When a (100) slab of monoclinic SrLaAgSe3 [P2_1/m, no. 11] (15.3 Å thick) is calculated with WC, the electron affinity (EA) is 3.63 eV.
We ran r²SCAN+SOC on hexagonal Hf5Si3 [P6_3/mcm, no. 193] and found that its N(E) within ~0.4 eV of E_F is 0.460 states/eV per atom.
We ran DFT (PBEsol) on neutral boron in an interstitial position in monoclinic Ti5Se8 [C2/m, no. 12] (26-atom supercell, Se-rich conditions) and found that its E_f is 1.89 eV.
When tetragonal HfZrNi2Ge4 [P4mm, no. 99] is calculated with r2SCAN meta-GGA, the lattice parameter a is 3.797 angstrom and the unit-cell edge length c is 8.865 angstrom.
When the (111) surface of Ti6In2N [Fm-3m] (19.1 Å film) is calculated with HSE06 hybrid DFT (remark: doubtful: it includes the strain energy of another functional's geometry), the specific surface energy is 1.75 J m⁻².
We ran r2SCAN meta-GGA on neutral lithium in an interstitial position in trigonal GdH3 (gadolinium(III) hydride) [P-3c1, no. 165] (24 atoms/cell) and found that its N(E) within ~0.4 eV of E_F is 0.091 states/eV per atom, its total spin magnetic moment of the cell is 42.31 Bohr magnetons and its maximum site-projected spin moment is 6.786 Bohr magnetons.
When Pt substituting for Au in AuCu3Al2 [C2/c] (1 in 8) is calculated with r2SCAN meta-GGA, the lattice parameter a is 5.267 angstrom, the lattice parameter b is 5.267 angstrom, the unit-cell edge length c is 11.86 angstrom, the average of the 12 shortest interatomic distances from the doping site is 2.654 angstrom and the volumetric strain based on volume per atom is -0.336 %.
When a cadmium-for-titanium substitution in tetragonal TiPd2 [I4/mmm, no. 139] (1/9 substitution) is calculated with PET-MAD-S 1.6 (machine-learned potential), the substitutional energy is 1.18 eV.
When Ca2AgGa5 [Cmcm] is calculated with r2SCAN meta-GGA, the elastic Debye temperature θ_D is 303.9 K.
When a neutral silicon monovacancy (next to 2 Ge and 2 Sn) in triclinic Sn2SiGe3 [P1, no. 1] (24-atom supercell, referenced to the pure elements) is calculated with r2SCAN meta-GGA (remark: doubtful), the E_f is 1.72 eV.
When InGa4As2Sb3 [R3m] is calculated with PET-MAD-S 1.6 (machine-learned potential), the arithmetic mean of the Voigt and Reuss shear moduli is 31.03 GPa, the Hill Young's modulus E_H is 77.86 GPa, the C11 is 98.85 GPa, the C12 is 32.58 GPa, the C13 is 25.86 GPa and the C33 is 110.0 GPa.
We ran HSE06 hybrid DFT on a (001)-cut slab of MoRu6 (around 12 Å thick, {210} surface in the parent cubic setting, substitutional Ni on the outermost Ru sites) and found that its electron work function is 4.45 eV.
We ran PBEsol+U on the (100) surface of CaHfV2O8 [I-4m2] (7.0 Å film) and found that its electron affinity (EA) is 4.20 eV.
When the neutral calcium self-interstitial in tetragonal Ca4Sb2S [I-42d, no. 122] (28 atoms/cell) is calculated with MS1, the theoretical max. energy gap near E_F is 1.020 eV and the theoretical E_LUMO − E_HOMO is 0.000 eV.
When Cu substituting for Ag in AgSn5 [Fmmm] (1 in 4) is calculated with DFT (PBEsol), the N(E) within ~0.4 eV of E_F is 0.439 states/eV per atom.
We ran r2SCAN meta-GGA on tetragonal Sc3Ir2Ni [P4/mmm, no. 123] and found that its theoretical E_g is 0.00 eV.
When a bismuth-for-selenium substitution in monoclinic TlAuSe [C2/m, no. 12] (1/12 substitution) is calculated with DFT (PBEsol), the N(E) within ~0.4 eV of E_F is 0.162 states/eV per atom.
When an arsenic-for-selenium substitution (next to 3 Zr) in trigonal ZrPtSe2Te2 [P3m1, no. 156] (1/8 substitution) is calculated with HSE06+D3(BJ), the N(E) within ~0.4 eV of E_F is 0.153 states/eV per atom.
We ran HSE06 hybrid DFT on a (100) slab of tetragonal EuHBr (europium hydride bromide) [P4/nmm, no. 129] (6.1 Å thick) and found that its net magnetic moment μ is 2.33 μB per atom.
When a (110)-cut slab of GaGe2Bi (ca. 8 Å thick) is calculated with MS-B86bl, the electron work function is 4.16 eV.
We ran HSE06 hybrid DFT on the (0001) surface of Co2PtNi3 [R-3m] (6.2 Å film) (remark: doubtful: the cells may be in different spin or electronic states, so their differences needn't come from the stated change) and found that its net magnetic moment μ is 1.18 μB per atom.
When the (110) surface of Al2GeSe [I-42d] (8.1 Å film) is calculated with DFT (PBEsol), the ionization potential is 5.00 eV.
When a (10-10) film of Nb2RuAl3 (about 13 Å thick (on the ordered crystal's own axes), with Ge for the outermost Al) is calculated with HISS+SOC, the electron work function is 4.11 eV.
We ran DFT (PBEsol) on a (100) slab of tetragonal Mg2Rh2Si [P4/mbm, no. 127] (9.1 Å thick) and found that its electron work function is 3.75 eV.
When Ru2Co7Cu7 [P3m1] is calculated with HSE06 hybrid DFT (remark: doubtful: the cell isn't fully relaxed), the N(E) within ~0.4 eV of E_F is 0.389 states/eV per atom, the spin polarization P close to the Fermi level is -18.69 % and the maximum site-projected spin moment is 2.224 Bohr magnetons.
We ran r2SCAN meta-GGA on an indium-for-zinc substitution (site 1 of 2) in trigonal MgCdZn2Se4 [P3m1, no. 156] (1/8 substitution) (remark: doubtful: the moment doesn't fit the electron count, so bands are partly filled on this k-mesh) and found that its total spin magnetic moment of the cell is 0.667 Bohr magnetons and its maximum site-projected spin moment is 0.168 Bohr magnetons.
When triclinic Sn4Ge3 [P1, no. 1] is calculated with HSE06 hybrid DFT, the N(E) within ~0.4 eV of E_F is 0.054 states/eV per atom.
We ran DFT-LDA on a neutral F vacancy (2-fold site) in TlAlF4 [C2/c] (24-atom cell) and found that its total spin magnetic moment of the cell is 0.930 Bohr magnetons and its maximum site-projected spin moment is 0.390 Bohr magnetons.
We ran DFT (PBEsol) on MgHg2ZnSe4 [I-42m] and found that its bulk elastic modulus is 53 GPa.
We ran HSE06 hybrid DFT on a gold-for-palladium substitution in monoclinic SrPdF5 [C2/c, no. 15] (with 16.7% gold) (remark: doubtful: the run may have ended in a false, metastable or unconverged electronic or spin state) and found that its theoretical E_LUMO − E_HOMO is 0.000 eV.
We ran r2SCAN meta-GGA on a (100) slab of tetragonal Ga5PAs4 [I-4m2, no. 119] (7.9 Å thick) and found that its electron affinity (EA) is 3.95 eV.
When a (001) slab of orthorhombic Nb3WMo8 [Immm, no. 71] (9.5 Å thick) is calculated with DFT (PBEsol), the N(E) within ~0.2 eV of E_F is 0.900 states/eV per atom.